Computed values

compound  symmetry  system  functional  electronic density of states at the Fermi level N(E_F) [states/eV per atom]  avg. Fermi velocity v_F [10⁵ m/s]  mean biaxial stress (tension positive) [GPa]
Sn₂ZnNi  No. 164  -3% (0001) biaxial strain  PBEsol  0.383  8.939  -5.666